PET-MAD-S 1.6 (machine-learned potential) run on Cd5 S1 Se3 Te1 (R3m) finished: bulk modulus = 47 GPa